Task: estimate the PBEsol+D3 result for the (100) surface of Cd5Se2Te3 (space group I-4m2) (4.5 Å film).
Answer: electron affinity 3.46 eV

Task: estimate the HSE06@PBE result for the (010) surface of monoclinic HfO2 (space group P21/c) (5.2 Å film).
Answer: electron affinity 1.64 eV
When HfO2 (phase not stated) is measured, the electron affinity is 2.5 eV.

Q: What does HSE06@PBE give for the (010) surface of monoclinic AlIn$_3$P$_4$ (space group Cm, No. 8) (film thickness 4.1 Å)?
A: The electron affinity is 3.39 eV.

Q: What does PBEsol give for the (11$\bar{2}$0) surface of rhombohedral Ca$_2$NCl (space group R$\bar{3}$m, No. 166) (film thickness 7.2 Å)?
A: The electron affinity is 1.63 eV.

Q: What does PBEsol+D3 give for an ultrathin sheet of monoclinic Mg$_2$BrCl$_3$ (space group C2/m, No. 12) (2L)?
A: The electron affinity is 2.50 eV.

Task: estimate the LDA result for the (001) surface of tetragonal TiZrO$_4$ (space group I4$_1$/a, No. 88) (film thickness 7.8 Å).
Answer: electron affinity 4.36 eV

Q: What does PBE+D3(BJ) give for a (100) slab of Mg$_3$H$_2$Cl$_4$ (thickness ≈ 7 Å, indices referred to the ordered cell)?
A: The electron affinity is 3.14 eV.

Task: estimate the PBE+D3(BJ) result for the (110) surface of cubic BAs (space group F-43m) (16.9 Å film).
Answer: electron affinity 4.69 eV

Task: estimate the SCAN result for an ultrathin sheet of trigonal In$_2$TeSe (space group P3m1, No. 156) (3L) (remark: doubtful).
Answer: electron affinity 4.69 eV

Q: What does PBEsol give for the (100) surface of BaCu2S2 (space group I4/mmm) (3.9 Å film)?
A: The electron affinity is 1.89 eV.

Q: What does HSE06@PBE give for an ultrathin sheet of monoclinic HSnPO$_3$ (space group Cc, No. 9) (2L)?
A: The electron affinity is 2.01 eV.

Task: estimate the HSE06 result for the (11$\bar{2}$0) surface of CuPt-ordered In$_2$PAs (film thickness 4.2 Å).
Answer: electron affinity 3.29 eV

Task: estimate the r²SCAN+rVV10 result for a sheet of Sn2BiNbO6 (space group R3) (1 layer).
Answer: electron affinity 2.81 eV

Task: estimate the r2SCAN result for the (11$\bar{2}$0) surface of rhombohedral ZnHg$_4$SeTe$_4$ (space group R3m, No. 160) (film thickness 6.7 Å).
Answer: electron affinity 4.07 eV

Task: estimate the PBE result for the (11$\bar{2}$0) surface of rhombohedral Al$_2$NP (space group R3m, No. 160) (film thickness 10.3 Å).
Answer: electron affinity 4.20 eV

Task: estimate the HSE06 result for an ultrathin sheet of GaIn$_3$Se$_3$S (remark: doubtful).
Answer: electron affinity 3.95 eV

Q: What does HSE06 give for the (10$\bar{1}$0) surface of hexagonal ZnHgS$_2$ (space group P6$_3$mc, No. 186) (film thickness 10.2 Å)?
A: The electron affinity is 4.39 eV.

Q: What does PBE+rVV10L give for an ultrathin sheet of rhombohedral Ga$_2$TeSe (space group R3m, No. 160) (2L) (remark: doubtful)?
A: The electron affinity is 3.95 eV.

Task: estimate the PBE+D4 result for an ultrathin sheet of trigonal AlBiS$_3$ (space group P3m1, No. 156) (thickness 1 layer) (remark: doubtful).
Answer: electron affinity 3.64 eV

Q: What does LDA give for an ultrathin sheet of hexagonal BN (space group P$\bar{6}$m2, No. 187) (3L)?
A: The electron affinity is 1.79 eV.
As measured, BN (cubic, F-43m) has an electron affinity of -0.3 eV.

Task: estimate the PBE result for the (0001) surface of alpha-quartz GeO$_2$ (film thickness 5.7 Å).
Answer: electron affinity 6.30 eV

Task: estimate the PBE result for the (110) surface of tetragonal GaLiO$_2$ (space group P4/mmm, No. 123) (film thickness 8.5 Å).
Answer: electron affinity 4.95 eV

Q: What does HSE06@PBE give for ordered In₀.₆Al₀.₂Ga₀.₂P(0 1 0) (space group Cm, no. 8) (slab thickness = 4.0 Å)?
A: The electron affinity is 3.43 eV.

Task: estimate the HSEsol result for the (100) surface of orthorhombic GeSiO$_4$ (space group Cmmm, No. 65) (film thickness 15.3 Å).
Answer: electron affinity 5.01 eV